Simulation summary

| compound | symmetry | theory | result |
|---|---|---|---|
| B2BaO6Te | No. 148 | r²SCAN | average atomic basin volume of barium from Bader analysis 24.8 Å3; average atomic basin volume of boron from Bader analysis 1.8 Å3; average atomic basin volume of tellurium from Bader analysis 13.8 Å3; average atomic basin volume of oxygen from Bader analysis 16.1 Å3 |
| Cu3Sn4 | No. 12 | r²SCAN | average atomic basin volume of copper from Bader analysis 14.5 Å3; average atomic basin volume of tin from Bader analysis 23.6 Å3 |
| PtSbSr | No. 187 | r2SCAN+rVV10 | average atomic basin volume of strontium from Bader analysis 19.2 Å3; average atomic basin volume of platinum from Bader analysis 30.5 Å3; average atomic basin volume of antimony from Bader analysis 29.9 Å3 |
| CaIn2La3 | No. 51 | r²SCAN | average atomic basin volume of calcium from Bader analysis 17.8 Å3; average atomic basin volume of lanthanum from Bader analysis 28.9 Å3; average atomic basin volume of indium from Bader analysis 45.9 Å3 |
| BaCrF6Li | No. 14 | r2SCAN+U | average atomic basin volume of lithium from Bader analysis 3.0 Å3; average atomic basin volume of barium from Bader analysis 23.5 Å3; average atomic basin volume of chromium from Bader analysis 7.4 Å3; average atomic basin volume of fluorine from Bader analysis 14.4 Å3 |
| Cu5PdPt6 | No. 10 | r²SCAN | average atomic basin volume of palladium from Bader analysis 13.8 Å3; average atomic basin volume of platinum from Bader analysis 16.8 Å3; average atomic basin volume of copper from Bader analysis 10.2 Å3 |
| Ag6BaCa5 | No. 65 | r²SCAN | average atomic basin volume of barium from Bader analysis 28.2 Å3; average atomic basin volume of calcium from Bader analysis 15.5 Å3; average atomic basin volume of silver from Bader analysis 35.4 Å3 |
| EuAu5Ga | I-4m2 | r²SCAN | average atomic basin volume of europium from Bader analysis 18.2 Å3; average atomic basin volume of gold from Bader analysis 20.9 Å3; average atomic basin volume of gallium from Bader analysis 13.9 Å3 |
| Ga4PdSc | No. 63 | r²SCAN | average atomic basin volume of scandium from Bader analysis 12.3 Å3; average atomic basin volume of palladium from Bader analysis 19.9 Å3; average atomic basin volume of gallium from Bader analysis 17.5 Å3 |
| Ca6Pd2Sn | No. 71 | r²SCAN | average atomic basin volume of calcium from Bader analysis 17.7 Å3; average atomic basin volume of palladium from Bader analysis 40.0 Å3; average atomic basin volume of tin from Bader analysis 59.6 Å3 |
| BCr2Pt6 | No. 225 | r²SCAN | average atomic basin volume of chromium from Bader analysis 10.5 Å3; average atomic basin volume of platinum from Bader analysis 17.5 Å3; average atomic basin volume of boron from Bader analysis 4.6 Å3 |
| C5H6IN3O2 | No. 19 | r2SCAN+rVV10 | average atomic basin volume of carbon from Bader analysis 9.6 Å3; average atomic basin volume of hydrogen from Bader analysis 4.5 Å3; average atomic basin volume of oxygen from Bader analysis 16.5 Å3; average atomic basin volume of nitrogen from Bader analysis 12.4 Å3; average atomic basin volume of iodine from Bader analysis 56.0 Å3 |
| Cu2LaSb2Sr | No. 164 | r2SCAN+rVV10 | average atomic basin volume of strontium from Bader analysis 20.1 Å3; average atomic basin volume of lanthanum from Bader analysis 23.1 Å3; average atomic basin volume of copper from Bader analysis 19.1 Å3; average atomic basin volume of antimony from Bader analysis 34.6 Å3 |
| B6C3Ce2Sc | No. 191 | r²SCAN | average atomic basin volume of cerium from Bader analysis 17.2 Å3; average atomic basin volume of scandium from Bader analysis 9.9 Å3; average atomic basin volume of boron from Bader analysis 8.0 Å3; average atomic basin volume of carbon from Bader analysis 13.4 Å3 |
| CNb3Te3 | No. 11 | r²SCAN | average atomic basin volume of niobium from Bader analysis 14.3 Å3; average atomic basin volume of carbon from Bader analysis 12.4 Å3; average atomic basin volume of tellurium from Bader analysis 31.1 Å3 |
| Cl6CsLiMg2 | No. 15 | r2SCAN+rVV10 | average atomic basin volume of cesium from Bader analysis 38.3 Å3; average atomic basin volume of lithium from Bader analysis 3.7 Å3; average atomic basin volume of magnesium from Bader analysis 5.9 Å3; average atomic basin volume of chlorine from Bader analysis 36.3 Å3 |
| BaCoP | No. 64 | r²SCAN | average atomic basin volume of barium from Bader analysis 26.9 Å3; average atomic basin volume of cobalt from Bader analysis 16.2 Å3; average atomic basin volume of phosphorus from Bader analysis 24.4 Å3 |
| AsCu2S4 | No. 121 | r²SCAN | average atomic basin volume of copper from Bader analysis 13.2 Å3; average atomic basin volume of arsenic from Bader analysis 14.7 Å3; average atomic basin volume of sulfur from Bader analysis 24.7 Å3 |
| K2O12Se4Zn3 | No. 15 | r²SCAN | average atomic basin volume of potassium from Bader analysis 20.4 Å3; average atomic basin volume of zinc from Bader analysis 10.6 Å3; average atomic basin volume of selenium from Bader analysis 16.2 Å3; average atomic basin volume of oxygen from Bader analysis 16.5 Å3 |
| KAg2Br3 | Pmmn | r2SCAN+rVV10 | average atomic basin volume of potassium from Bader analysis 21.2 Å3; average atomic basin volume of silver from Bader analysis 22.1 Å3; average atomic basin volume of bromine from Bader analysis 34.2 Å3 |
| Ag2F6NiPd | No. 2 | r2SCAN+U | average atomic basin volume of silver from Bader analysis 18.5 Å3; average atomic basin volume of nickel from Bader analysis 8.6 Å3; average atomic basin volume of palladium from Bader analysis 16.2 Å3; average atomic basin volume of fluorine from Bader analysis 12.0 Å3 |
| Cu2InSSe2 | No. 9 | r²SCAN | average atomic basin volume of copper from Bader analysis 14.4 Å3; average atomic basin volume of indium from Bader analysis 20.0 Å3; average atomic basin volume of selenium from Bader analysis 28.7 Å3; average atomic basin volume of sulfur from Bader analysis 24.7 Å3 |
| MgFe11O18 | P1 | r2SCAN+U | average atomic basin volume of magnesium from Bader analysis 4.6 Å3; average atomic basin volume of iron from Bader analysis 7.6 Å3; average atomic basin volume of oxygen from Bader analysis 11.9 Å3 |
| C22H25NO5S | P1 | r2SCAN+rVV10 | average atomic basin volume of carbon from Bader analysis 9.4 Å3; average atomic basin volume of hydrogen from Bader analysis 6.5 Å3; average atomic basin volume of oxygen from Bader analysis 15.2 Å3; average atomic basin volume of nitrogen from Bader analysis 12.9 Å3; average atomic basin volume of sulfur from Bader analysis 26.1 Å3 |